Calculated properties

compound & space group & system & experimental value & theory & remark & result \\
\hline
(010)-oriented Al$_{2}$Mo surface & No. 63 & slab: large & - & r2SCAN meta-GGA & - & adsorption energy of C by r2SCAN 2.14 eV; adsorption energy of O by r2SCAN -0.65 eV; adsorption energy of C less that of O by r2SCAN 2.79 eV \\
Ba$_{2}$ClP & No. 166 & - & - & r2SCAN meta-GGA & - & formation energy -2.0 eV/atom \\
Sr5Ge2Bi & I4/mcm & - & - & r2SCAN+rVV10 & the magnetic order is undecided & net magnetic moment 0.1 μB/atom \\
PSY & No. 62 & - & - & a fit to the RPA's screening (on r2SCAN's bands) & - & inverse range of the screening 1.33 Å⁻¹ \\
(10$\bar{1}$0)-oriented B$_{4}$BaRh$_{6}$ surface & No. 191 & - & - & RPA, on RPBE's structures & - & adsorption energy of H in the RPA -0.84 eV; adsorption energy of CO in the RPA -1.90 eV; adsorption energy of H less that of CO in the RPA 1.06 eV \\
tetragonal spinel Cr$_{2}$CuO$_{4}$ & - & - & - & HSE06 hybrid DFT & - & computed least direct gap 2.17 eV \\
K4CaF6 & R-3c & - & - & TDDFT on the F centre (PBE0, in an embedded cluster) & - & mean energy of the F centre's absorption band by TDDFT 3.31 eV; photon energy of the lowest part of the F centre's band by TDDFT 3.02 eV; splitting of the F centre's band by TDDFT 0.76 eV \\
chalcopyrite CuGaSe$_{2}$ & - & - & - & the study of doping limits (r2SCAN, against HSE06's band edges) & - & n-type doping limit below the conduction-band bottom 0.434 eV; p-type doping limit above the valence-band top -0.33 eV \\
RbPaO3 & Pm-3m & (100) surface & - & r2SCAN+rVV10 & - & ionization energy 4.3 eV \\
BiMg$_{2}$O$_{6}$P & No. 63 & - & - & r2SCAN meta-GGA & - & elongation of the equilibrium shape 1.219; flatness of the equilibrium shape 1.03; share of the equilibrium shape on its main form of face 60 %; mean surface energy of the equilibrium shape 0.90 J/m²; formation energy of a 5 nm particle -2.404 eV per atom; sphericity of the equilibrium shape 0.91 \\
Al$_{4}$CdSSb$_{4}$ & No. 160 & - & - & HSE06 hybrid DFT & - & complexity factor of the holes in HSE06 1.7; hole mass in HSE06, in the lightest direction 0.20 mₑ; hole mass in HSE06, in the heaviest direction 9.39 mₑ; least vertical distance from the holes' band to the next, near its edge, in HSE06 0.21 eV; assured complexity factor of the holes in HSE06 1.7; assured density-of-states mass of the holes in HSE06 0.42 mₑ \\
orthorhombic MgN$_{2}$Sn & - & neutral N vacancy, N-rich & - & r2SCAN meta-GGA & - & formation energy 1.9 eV \\
Ni$_{4}$Si$_{4}$Ti$_{3}$ & No. 71 & - & - & r2SCAN meta-GGA & - & bulk modulus 188 GPa \\
SrPtIn2 & Cmcm & - & - & r2SCAN meta-GGA & - & bulk modulus 60 GPa \\
Ba15FeP48 & P1 & - & - & HSE06 hybrid DFT & - & computed band gap 1.6 eV \\
O$_{6}$Rb & No. 15 & - & - & r2SCAN meta-GGA & - & density 2.82 g/cm³; energy above competing phases -16 meV/atom; cohesive energy 2.98 eV/atom \\
B$_{2}$CrMo & No. 38 & no spin & - & r2SCAN meta-GGA & - & density 7.55 g/cm³; cohesive energy 5.80 eV/atom; states at Fermi level 0.529 per eV per atom \\
Re$_{5}$Ta$_{6}$Ti & No. 123 & - & - & r2SCAN+rVV10 & - & surface energy of the lowest termination of the easiest face 3.17 J/m²; work function of the lowest termination of the easiest face 4.84 eV \\
ZrSbH & P-6m2 & - & - & r2SCAN meta-GGA & - & volume 16 Å³/atom \\
ScZr5N4 & C2/m & - & - & r2SCAN meta-GGA & - & elongation of the equilibrium shape 1.01; flatness of the equilibrium shape 1.03; share of the equilibrium shape on its main form of face 59 %; mean surface energy of the equilibrium shape 1.59 J/m²; formation energy of a 5 nm particle -1.396 eV per atom; sphericity of the equilibrium shape 0.83 \\
Be$_{16}$Hg$_{16}$STe$_{31}$ & No. 5 & - & - & HSEsol & - & formation energy -0.4 eV/atom \\
MAX-phase CGaNb$_{2}$ & - & - & density 7.73 g/cm³ (theoretical density from lattice parameters) & r2SCAN meta-GGA & - & density 7.69 g/cm³; energy above competing phases -16 meV/atom; cohesive energy 6.43 eV/atom; states at Fermi level 0.43 per eV per atom \\
AuC$_{16}$Ta$_{8}$Tm$_{7}$ & No. 2 & - & - & r2SCAN meta-GGA & 4f moments left out & net magnetic moment 0.0 μB/atom \\
theta-CuAl2 & I4/mcm & - & - & revTPSS & - & net magnetic moment 0.0 μB/atom \\
Ca$_{5}$Ga$_{6}$O$_{14}$ & No. 36 & - & - & r2SCAN meta-GGA & - & bulk modulus 106 GPa \\
Ba$_{2}$BrInO$_{3}$ & No. 129 & - & - & r2SCAN meta-GGA & - & volume 20 Å³/atom \\
LaO$_{11}$Ta$_{3}$Zr & No. 5 & - & - & r2SCAN+rVV10 & - & shear modulus 71 GPa; Young's modulus 189 GPa \\
tetragonal perovskite O$_{3}$PbV & - & start: r²SCAN & - & G0W0 from r2SCAN & - & band gap by G0W0 from r2SCAN 2.23 eV; least direct gap within one spin by G0W0 from r2SCAN 2.41 eV; splitting of the conduction edge between the spins by G0W0 from r2SCAN 0.00 eV; splitting of the valence edge between the spins by G0W0 from r2SCAN 0.00 eV \\
LaS$_{3}$Sb & No. 62 & - & - & r2SCAN+rVV10 & - & net magnetic moment 0.0 μB/atom \\
Al$_{4}$CdP$_{4}$Se & No. 160 & - & - & DD-r2SCANH with spin-orbit coupling & - & computed band gap 2.5 eV \\
(110)-oriented AsZr$_{3}$ surface & No. 86 & - & - & the study of adsorption in HSE06 (starting from r2SCAN's structures) & - & adsorption energy of H by HSE06 -1.06 eV; adsorption energy of N by HSE06 -2.27 eV; adsorption energy of H less that of N by HSE06 1.21 eV \\
CdCu$_{8}$O$_{24}$Sr$_{15}$ & No. 5 & - & - & HSE06 hybrid DFT & - & density 5.60 g/cm³; energy above competing phases 13 meV/atom \\